Computed values

rev-vdW-DF2//r2SCAN+rVV10 gives the ligand transfer F* + Si(CH3)3(OCH3) → OCH3* + SiF(CH3)3, which hands OCH3 to a top Si atom (originally bonded to 3 O and 1 F) on α-cristobalite SiO2(101) with an F coverage of 4.9 nm⁻² (1.63 nm² cell) (remark: r2SCAN+rVV10 missed its lab check on barriers; a higher saddle may lie on the way) an activation barrier (from the adsorbed state) of 1.15 eV, a transition-state energy (relative to the separated reactants) of 0.77 eV, a reverse barrier (from the adsorbed products) of 1.30 eV and an overall barrier (largest rise from any state to a later one, desorption included) of 1.15 eV.